{"compound": "Cd4SSe2Te", "space_group": "P3m1", "method": "PET-OMat-S (machine-learned potential)", "average volume per atom [Å3/atom]": 30}
{"compound": "ScBN2", "space_group": "P3m1", "method": "DFT-PBE", "remark": "doubtful", "effective mass of electrons [m0]": 0.94}
{"compound": "Ti4CN3", "space_group": "P4/mmm", "method": "GFN1-xTB (tight binding)", "average volume per atom [Å3/atom]": 9}
{"compound": "GaGeSbSe4", "space_group": "I-4m2", "system": "at 3 GPa", "method": "DFT (LDA)", "cell length a [angstrom]": 5.413, "lattice parameter c [angstrom]": 10.43, "crystallographic density Dx [g cm⁻³]": 6.302, "mean nearest-neighbor separation [angstrom]": 2.632, "shortest Ge–neighbor distance in the first coordination shell [angstrom]": 2.676, "maximum first-shell Ge–neighbour separation r_max [angstrom]": 2.710}
{"compound": "ordered Cd0.5Zn0.5Se", "space_group": "Cm", "method": "DFT-PBEsol", "mean bond length between the Zn site and its 4 nearest neighbours [angstrom]": 2.479}
{"compound": "SnGeO4", "system": "sheet", "method": "PET-MAD-S 1.6 (machine-learned potential)", "mean 2D Young's modulus [N/m]": 144.1}
{"compound": "niobia", "space_group": "I4/mmm", "method": "DFT-PBEsol", "crystallographic density Dx [g cm⁻³]": 3.367, "mean nearest-neighbor separation [angstrom]": 1.904, "cell length a [angstrom]": 5.225, "lattice parameter c [angstrom]": 9.605, "mean bond length between the Nb site and its 5 nearest neighbours [angstrom]": 1.911, "observed": "Nb2O5 (phase not stated): density 4.47 g/cm³ (given as specific gravity)"}
{"compound": "Nb2CSn MAX phase", "method": "DFT-PBEsol", "heat of formation [eV/atom]": -0.5}
{"compound": "ordered CdS0.5Te0.5", "space_group": "P3m1", "system": "+4.5% biaxial strain in the (0001) plane", "method": "DFT (LDA)", "remark": "doubtful: the gap is so narrow that the bands may be crossed or inverted", "calculated Eg [eV]": 0.1}
{"compound": "Pb5SnS4Se2", "space_group": "C2/m", "method": "DFT-r2SCAN", "remark": "doubtful", "hole effective mass mh* harmonically averaged over directions [m0]": 0.146}
{"compound": "Al2Te3", "space_group": "R3", "system": "+1.5% shear strain between [1-100] and [0001]", "method": "BLYP", "effective mass of electrons [m0]": 0.16}
{"compound": "RuTiSr2O6", "space_group": "P4/mmm", "system": "at 6 GPa", "method": "DFT-PBEsol", "calculated Eg [eV]": 0.0}
{"compound": "MnSiCO", "space_group": "Cm", "system": "-0.75% biaxial strain in the (001) plane", "method": "DFT-PBE", "average volume per atom [Å3/atom]": 11}
{"compound": "ordered In0.8Ga0.2N", "space_group": "Imm2", "method": "PET-OMAD-S (machine-learned potential)", "remark": "without LO-TO splitting", "highest-frequency Γ mode without LO–TO splitting [cm^-1]": 610}
{"compound": "IrMoTi2Si4", "space_group": "Pm", "system": "-1.5% biaxial strain in the (001) plane", "method": "DFT-PBE", "remark": "doubtful: the average over energy may be far from the value at the Fermi level itself, and can even change the other way", "density of electronic states g(E) within roughly 0.2 eV on either side of the Fermi level [states/eV per atom]": 0.506}
{"compound": "CdGeAs2", "space_group": "Amm2", "system": "+2% biaxial strain in the (001) plane", "method": "DFT-PBE", "calculated Eg [eV]": 0.0, "observed": "unstrained CdGeAs2 (I-42d): band gap 0.54 eV (298 K)"}